formula; system; functional; remark; log10 uptake-rate ratio, Mo(110) over Si3N4, at 150 °C (lower bound); log10 uptake-rate ratio, Mo(110) over Si3N4, at 250 °C (lower bound); log10 uptake-rate ratio, Mo(110) over Si3N4, at 350 °C (lower bound); log10(uptake rate on Mo(110) / uptake rate on Si3N4) at 150 °C, upper limit; log10(uptake rate on Mo(110) / uptake rate on Si3N4) at 250 °C, upper limit; log10(uptake rate on Mo(110) / uptake rate on Si3N4) at 350 °C, upper limit
clean Mo(110) vs. a-Si3N4 bearing 4.3 NH2/nm² and 4.3 NH/nm²; "initial uptake of bis(acetylacetonato)dioxomolybdenum after the inhibitor acetylacetone (enol) (100 Pa; a full layer wherever it stays), precursor at 10 Pa"; transition-state theory on rev-vdW-DF2//r²SCAN+rVV10 (no better than guessing on published processes); "this method missed its lab check on sticking probabilities; first steps on ideal surfaces, not a film's selectivity; one patch of a glass that a learned potential made; the limits are for a further step that takes 1 s or no time; the slab has a lower form; this approach missed its lab check on selectivity; uptake on Mo(110) is rough; uptake on Si3N4 may be too low"; -17.0; -16.7; -15.6; -11.2; -9.0; -7.5